DFT results

monoclinic SnPtSe₄ in C2/m | rev-vdW-DF2 | theoretical band gap: 0.0 eV
tetragonal In₃GaAl₂As₆ in P4̄m2 | PBEsol0 | theoretical band gap: 1.9 eV
CrPCl, sheet, two layers, turned 180°, P over P | HSE06 | theoretical band gap: 0.8 eV
trigonal LiAuB₂C₂ in P3̄m1 | rVV10 | theoretical band gap: 0.0 eV
Li4TeSeO6 in P1, 1 + 1 superlattice | LDA | theoretical band gap: 3.1 eV
LiCuTa2O6 in R32, 1 + 1 superlattice | HSE06 | theoretical band gap: 2.2 eV
GST-124, 2D slab | rev-vdW-DF2 | theoretical band gap: 0.4 eV
tetragonal BaCdBiF in P4/nmm | GLLB-SC | theoretical band gap: 0.3 eV
Bi2SeTe2, sheet, two layers, turned 180°, Te over Se | LDA | theoretical band gap: 0.5 eV
tetragonal YAuZn in I4mm | PW91+SOC | theoretical band gap: 0.0 eV
trigonal Mg₃AsP in P3m1, 1 + 1 superlattice | PBEsol | theoretical band gap: 1.0 eV
BiSbSe₂Te, 2D slab, two layers, turned 180°, Se over Te | HSEsol | theoretical band gap: 1.0 eV
Ti2MoWSe2S2 in P3m1, 2 + 2 superlattice | PBEsol | theoretical band gap: 0.0 eV
stannic sulfide, 2D slab, two layers, turned 180°, S over S | LDA | theoretical band gap: 1.3 eV
tetragonal HgAlGaS₄ in I4̄, 1 + 1 superlattice | GW (G₀W₀@PBEsol) | theoretical band gap: 2.9 eV
molybdenum(IV) sulfide, 2D slab, two layers, turned 180°, S over S | HSE06 | theoretical band gap: 2.2 eV